A complex of carbon-site boron and a silicon vacancy defect in 4H-silicon carbide (at the hexagonal Si site and the quasi-cubic C site, total magnetic moment 1 μB (charge +2) and 0 μB (charge +1), metastable state of charge +1) was studied in HSE06 (remark: it has rearranged away from the named sites; a lower state was found; one charge is never the lowest (negative U); the same atoms are lower as another defect), where its mass-weighted displacement ΔQ between the charge states (+2/+1) equals 0.87 amu^½ Å and its largest displacement of an atom between the charge states (+2/+1) equals 0.08 Å.